| compound | space group | system | theory | remark | result |
|---|---|---|---|---|---|
| In2AsP | P-4m2 | - | LDA | doubtful: the gap is so narrow that the bands may be crossed or inverted | calculated direct band gap 0.081 eV |
| NiPtCoAl | Pmmm | -1% uniaxial deformation along [001] | LDA | - | magnetic moment per atom 0.37 Bohr magnetons per atom |